Nb2Co2In (P4/mbm) by MACE-MPA-0 (machine-learned potential) → formation energy from the elements -0.14 eV per atom
Ge$_2$HfZrO$_6$ (Pm, No. 6), superlattice with 1/1 periodicity by GGA-PBEsol → formation energy from the elements -2.56 eV per atom
TiNbCo4 (F-43m), 1 + 1 superlattice by SevenNet-0 (machine-learned potential) → formation energy from the elements -0.26 eV per atom
HfCuGa (P6$_3$/mmc, No. 194) by OFR2 → formation energy from the elements -0.41 eV per atom
NiAs-type IrSn (P6$_3$/mmc, No. 194) by r²SCAN → formation energy from the elements -0.27 eV per atom
Ba$_2$Sr$_2$AgAuO$_4$F$_2$ (Cm, No. 8), superlattice with 2/2 periodicity by HSE → formation energy from the elements -2.38 eV per atom
Ba$_2$Au$_2$GaSn (Pmc2$_1$, No. 26), superlattice with 1/1 periodicity by r²SCAN → formation energy from the elements -0.69 eV per atom
AgAuCu$_4$ (Amm2, No. 38), superlattice with 1/1 periodicity by GGA-PBEsol → formation energy from the elements 0.02 eV per atom
K$_2$Au$_4$AsP (C2, No. 5), superlattice with 3/3 periodicity by r²SCAN → formation energy from the elements -0.38 eV per atom
Ti2Cu5Ni5 (Pmma), 2 + 2 superlattice by r²SCAN+rVV10 → formation energy from the elements -0.16 eV per atom
Co$_2$ZrSi$_2$ (I4/mmm, No. 139) by BEEF-vdW (remark: doubtful: it includes the strain energy of another functional's geometry) → formation energy from the elements -0.77 eV per atom
Sc$_4$InGaS$_2$ (P$\bar{6}$m2, No. 187), superlattice with 1/1 periodicity by SevenNet-l3i5 (machine-learned potential) → formation energy from the elements -1.20 eV per atom
InBAl$_4$P$_2$Sb$_4$ (Pmm2, No. 25), superlattice with 1/1 periodicity by rSCAN (remark: doubtful: it includes the strain energy of another functional's geometry) → formation energy from the elements -0.15 eV per atom
β-Ti$_3$Au by BEEF-vdW → formation energy from the elements -0.29 eV per atom
FeCo$_2$Pt$_2$Pd$_3$ (P4/nmm, No. 129), superlattice with 2/2 periodicity by GGA-PBEsol → formation energy from the elements -0.02 eV per atom
Ni$_2$Pd$_2$Si (Cmmm, No. 65), superlattice with 3/3 periodicity by r²SCAN → formation energy from the elements -0.28 eV per atom
LiBSe$_2$ (I$\bar{4}$2d, No. 122) by RPA@r²SCAN → formation energy from the elements -0.71 eV per atom
Rh$_2$PtTi$_2$Al$_2$ (R3m, No. 160), superlattice with 1/1 periodicity by LDA (remark: doubtful: it includes the strain energy of another functional's geometry) → formation energy from the elements -0.90 eV per atom
Co$_6$NiPt (P4/mmm, No. 123), superlattice with 2/2 periodicity by GGA-PBEsol → formation energy from the elements 0.02 eV per atom
BaSrAg$_4$Al$_2$ (C2/m, No. 12), superlattice with 2/2 periodicity by PET-OMat-S (machine-learned potential) → formation energy from the elements -0.23 eV per atom
NiCo$_3$Al$_2$ (P4/mmm, No. 123) by r²SCAN (remark: doubtful: it includes the strain energy of another functional's geometry) → formation energy from the elements -0.29 eV per atom
MoWRhCo (Pmmm, No. 47), superlattice with 1/1 periodicity by GGA-PBEsol → formation energy from the elements -0.08 eV per atom
Zr$_2$Fe$_3$W (R$\bar{3}$m, No. 166) by HSE → formation energy from the elements -0.01 eV per atom
MnCo$_2$ (Fmmm, No. 69) by LDA (remark: doubtful: it includes the strain energy of another functional's geometry) → formation energy from the elements 0.20 eV per atom